{"compound": "K2MnI5", "space_group": "I4mm, No. 107", "system": "(100) slab, 8.3 Å film", "method": "DFT-HSE06", "magnetic moment [μB/atom]": 0.50}